DFT results

rVV10 run on CdI2-type NiO2, +2.4% shear strain between [1-100] and [0001] (remark: doubtful: it relaxed to a cell whose proportions differ from the given one's by over 8%; without LO-TO splitting) finished: top optical phonon = 617 cm-1
DFT (r2SCAN) run on AgZn2GaSe4 in I-42m, +2.4% uniaxial strain along [110], other dimensions held (remark: without LO-TO splitting) finished: top optical phonon = 240 cm-1